crystal; space group; case; functional; work function Φ [eV]
ordered TiSi₀.₅Ge₁.₅(100); C2, #5; 6.4 Å thick; r2SCAN; 4.30
Hf3S2Se2Te2; C2/m; sheet, 2 layers; vdW-DF2; 5.05
Fe₂Ni₃; -; (001)-oriented film, ~13 Å slab cut parallel to {110} of the cubic parent structure, with Pt occupying the outermost Ni sites; r2SCAN; 4.84
TiTaGe₂Si₂(100); C2, #5; 6.4 Å thick; PBEsol; 4.30